## Si, neutral silicon self-interstitial (Siᵢ), 54-atom cell, μi = μi(pure element)
GGA-PBE results
remark: doubtful
formation energy E_f: 3.45 eV

## MnSe₂ (Pa3̄), neutral vacancy on the manganese sublattice (V_Mn), manganese-rich, 24 atoms/cell
r²SCAN results
remark: doubtful: it includes the strain energy of another functional's geometry
formation energy E_f: 0.72 eV

## B4PN3 (P-43m), neutral P-on-N antisite, 64-atom cell, from the pure elements
DFT-LDA results
remark: doubtful: it includes the strain energy of another functional's geometry
formation energy E_f: 2.51 eV

## SiC (P6₃/mmc), neutral hydrogen interstitial defect (Hᵢ), carbon-rich, 48 atoms/cell
MACE-MPA-0 (machine-learned potential) results
formation energy E_f: 1.34 eV

## Li3Ag3Sn2 (Pmm2), neutral Sn vacancy (site 1 of 2), under -1% of biaxial strain in the (001) plane (on the ordered crystal's own axes), 32-atom cell, from the pure elements
PET-OMAD-S (machine-learned potential) results
formation energy E_f: 1.50 eV

## Hg₂K (Imma), neutral vacancy on the mercury sublattice (V_Hg), potassium-rich, 24 atoms/cell
r²SCAN results
formation energy E_f: 0.03 eV

## SiGe2N4 (P21/m), neutral Si vacancy, 28-atom cell, from the pure elements
SevenNet-l3i5 (machine-learned potential) results
formation energy E_f: 11.15 eV

## HfZrTi2Si8 (C222), neutral Zr-on-Si antisite (next to 2 Hf, 5 Si, 2 Ti and 1 Zr), 36-atom cell, from the pure elements
GGA-PBEsol results
formation energy E_f: 1.47 eV

## Sn₄S₅Se₃ (R3m), neutral selenium antisite on the sulfur site (Se_S) (site 1 of 3), 24-atom cell, μi = μi(pure element)
GGA-PBEsol results
formation energy E_f: 0.16 eV

## wurtzite GaN (P63mc), neutral H interstitial, under +2% of biaxial strain in the (0001) plane, 36-atom cell, Ga-rich
GGA-PBE results
remark: doubtful: it includes the strain energy of another functional's geometry
formation energy E_f: 2.83 eV

## ZrTe₂ (P3̄m1), neutral vacancy on the zirconium sublattice (V_Zr), zirconium-rich, 27 atoms/cell
DFT-LDA results
remark: doubtful: it includes the strain energy of another functional's geometry
formation energy E_f: 4.55 eV

## SnSiO₄ (P4̄2₁m), neutral tin antisite on the silicon site (Sn_Si), 24-atom cell, μi = μi(pure element)
GGA-PBE results
remark: doubtful: it includes the strain energy of another functional's geometry
formation energy E_f: 4.62 eV

## NbTiB₂ (Amm2), neutral vacancy on the titanium sublattice (V_Ti), 28-atom cell, μi = μi(pure element)
r²SCAN results
formation energy E_f: 5.14 eV

## TaMoN2 (Pmm2), neutral O interstitial, 32-atom cell, from the pure elements
revTPSS results
remark: doubtful: it includes the strain energy of another functional's geometry
formation energy E_f: 3.76 eV

## Cd₃Mg₂O₅ (C2/m), neutral vacancy on the oxygen sublattice (V_O) (next to 2 Cd and 4 Mg), 30-atom cell, μi = μi(pure element)
GGA-PBE results
formation energy E_f: 3.93 eV

## Ge3Si3N8 (R3), neutral Si interstitial, 28-atom cell, from the pure elements
GGA-PBEsol results
remark: doubtful
formation energy E_f: 6.36 eV

## GeSi₅N₈ (I4̄), neutral hydrogen interstitial defect (Hᵢ), 28-atom cell, μi = μi(pure element)
WC results
remark: doubtful: it includes the strain energy of another functional's geometry
formation energy E_f: 2.36 eV

## Cd2HgZn3Te6 (P3m1), neutral Cu interstitial, 36-atom cell, from the pure elements
GGA-PBE results
remark: doubtful: it includes the strain energy of another functional's geometry
formation energy E_f: 1.91 eV

## TiSeS (P3̄m1), neutral vacancy on the titanium sublattice (V_Ti) (next to 6 Se), 24-atom cell, μi = μi(pure element)
PBE+D3(BJ) results
formation energy E_f: 5.78 eV

## K3ClI2 (C2/m), neutral I vacancy, under +2.4% of biaxial strain in the (11-20) plane (on the ordered crystal's own axes), 24-atom cell, from the pure elements
DFT-LDA results
formation energy E_f: 4.13 eV

## PbCs₂O₃ (Cmcm), neutral cesium self-interstitial (Csᵢ), 36-atom cell, μi = μi(pure element)
DFT-LDA results
remark: doubtful: it includes the strain energy of another functional's geometry
formation energy E_f: -0.04 eV

## schafarzikite-type ZnSb₂O₄, neutral vacancy on the oxygen sublattice (V_O) (next to 1 Sb and 2 Zn), 28-atom cell, μi = μi(pure element)
GGA-PBEsol results
formation energy E_f: 3.77 eV

## MoWS₂Se₂ (P6̄m2), neutral fluorine interstitial defect (Fᵢ), 24-atom cell, μi = μi(pure element)
PET-MAD-S 1.6+D3(BJ) (machine-learned potential) results
formation energy E_f: 0.07 eV

## ZnSiN2 (R3m), neutral N interstitial, 28-atom cell, from the pure elements
SevenNet-l3i5+D3(BJ) (machine-learned potential) results
formation energy E_f: 2.19 eV

## InSb, neutral antimony antisite on the indium site (Sb_In), antimony-rich, 32 atoms/cell
SevenNet-0 (machine-learned potential) results
formation energy E_f: 0.38 eV

## scheelite-type MoSrO₄ (I4₁/a), neutral vacancy on the strontium sublattice (V_Sr), 24-atom cell, μi = μi(pure element)
LAK results
remark: doubtful: it includes the strain energy of another functional's geometry
formation energy E_f: 12.03 eV

## rock-salt ZrC (Fm-3m), neutral Zr interstitial, 32-atom cell, C-rich
GGA-PBEsol results
formation energy E_f: 11.12 eV

## GaAl₂P₃ (P3m1), neutral aluminum self-interstitial (Alᵢ), 24-atom cell, μi = μi(pure element)
GGA-PBE results
formation energy E_f: 3.52 eV

## GaSb (I-4m2), neutral Sb vacancy, 32-atom cell, Ga-rich
GGA-PBE results
formation energy E_f: 0.90 eV

## AlInN₂ (P3m1), neutral nitrogen self-interstitial (Nᵢ), 36-atom cell, μi = μi(pure element)
GGA-PBE results
formation energy E_f: 2.91 eV

## In3AlAsSb3 (R3m), neutral As-on-Al antisite, 32-atom cell, from the pure elements
PET-MAD-S 1.6 (machine-learned potential) results
formation energy E_f: 0.52 eV

## Nb₅C₂N₃ (P6̄m2), neutral vacancy on the niobium sublattice (V_Nb) (next to 6 C), 40-atom cell, μi = μi(pure element)
PET-MAD-S 1.6 (machine-learned potential) results
formation energy E_f: 5.41 eV